* Q³ α-cristobalite SiO2(101) surface (4.9 SiOH nm⁻²), band of the O-H stretch of weakly hydrogen-bonded OH bonded to Si (the higher in wavenumber of 2 such; 2 modes per cell) at the reacting site before the step O-H* + Hf(MeCp)2Me(OMe) → O-Hf(MeCp)2(OMe)* + CH4, in-plane cell area of 1.6 nm²: rev-vdW-DF2 mean bond length ⟨r⟩ of the stretching bonds 0.976 angstrom